## MoTi$_2$Si$_6$ [C222], compare: mixture
PBEsol against the same mixture results
formation energy with respect to competing phases (PBEsol): -5 meV per atom

## CdLi$_2$Cl$_4$ [P2$_1$/m], compare: mixture
PBEsol against the same mixture results
formation energy with respect to competing phases (PBEsol): 39 meV per atom

## Mn$_3$Cs$_2$Te$_4$ [Ibam], compare: mixture
PBEsol against the same mixture results
formation energy with respect to competing phases (PBEsol): -73 meV per atom

## ordered Cs$_{0.5}$Rb$_{0.5}$Au [C2/c], compare: mixture
PBEsol against the same mixture results
formation energy with respect to competing phases (PBEsol): 25 meV per atom

## Ni$_2$Zr$_2$Mg [P4/mbm], compare: mixture
PBEsol against the same mixture results
formation energy with respect to competing phases (PBEsol): -7 meV per atom

## Rh$_7$Sc$_4$Ge$_6$ [Im$\bar{3}$m], compare: mixture
PBEsol against the same mixture results
formation energy with respect to competing phases (PBEsol): -61 meV per atom

## luzonite (Cu$_3$AsS$_4$), compare: mixture
PBEsol against the same mixture results
formation energy with respect to competing phases (PBEsol): 24 meV per atom

## CuZr$_2$Sb$_3$ [P$\bar{4}$m2], compare: mixture
PBEsol against the same mixture results
formation energy with respect to competing phases (PBEsol): 65 meV per atom

## BiGaO3 [Cm], compare: mixture
PBEsol against the same mixture results
formation energy with respect to competing phases (PBEsol): 11 meV per atom

## Os2TiGa [Fm-3m], compare: mixture
PBEsol against the same mixture results
formation energy with respect to competing phases (PBEsol): 66 meV per atom

## Rh$_5$FeTi$_2$B$_2$ [P4/mbm], compare: mixture
PBEsol against the same mixture results
formation energy with respect to competing phases (PBEsol): 58 meV per atom

## Pt$_4$Ru$_4$Sb [Cmmm], compare: mixture
PBEsol against the same mixture results
formation energy with respect to competing phases (PBEsol): 45 meV per atom

## LiAl(CO3)2 [R-3], compare: mixture
PBEsol against the same mixture results
formation energy with respect to competing phases (PBEsol): -60 meV per atom

## Be$_3$MgSiC$_3$ [P2$_1$/m], compare: mixture
PBEsol against the same mixture results
formation energy with respect to competing phases (PBEsol): 59 meV per atom

## WVNaO$_6$ [P3], compare: mixture
PBEsol against the same mixture results
formation energy with respect to competing phases (PBEsol): 31 meV per atom

## Th$_2$SrBaO$_6$ [P2$_1$/m], compare: mixture
PBEsol against the same mixture results
formation energy with respect to competing phases (PBEsol): 62 meV per atom